First-principles data

Hf2Ga2Al (space group Fdd2), (100) surface, 7.0 Å film by HSE03 (remark: doubtful: it includes the strain energy of another functional's geometry) => surface formation energy 1.8 J m⁻²